Simulation summary

With HSE, we obtain for N substituting for O near the SiO2/GaN interfaces on both polar faces (2.0 Å into the amorphous SiO2 from interface 2, the N face, (000-1), of GaN against SiO2, at a site bonded to 1 Ga + 1 Si) (remark: one site in one model; this method missed its lab check; includes rebonding) a trap energy ET − Ev in GaN band-edge reference, vertical transition 0 → +1 of -0.13 eV, an ionic relaxation energy in charge state +1 after a vertical transition from charge state 0 of 1.65 eV and a configuration coordinate displacement ΔQ for the +1/0 transition of 6.1 amu^½ Å. With HSE, we obtain for interstitial H near the pseudomorphic Al0.5Ga0.5N/GaN(0001) interface (0.1 Å into the Al0.5Ga0.5N from interface 2, the N face, (000-1), of GaN against Al0.5Ga0.5N, bonded to 1 Ga + 1 N at charge +1, bonded to 2 Al + 1 Ga at charge -1) (remark: one site in one model; one charge is only metastable; this method missed its lab check; includes rebonding) a trap energy ET − Ev in GaN band-edge reference, vertical transition 0 → +1 of -0.07 eV, an ionic relaxation energy in charge state +1 after a vertical transition from charge state 0 of 3.69 eV and a configuration coordinate displacement ΔQ for the +1/0 transition of 6.9 amu^½ Å.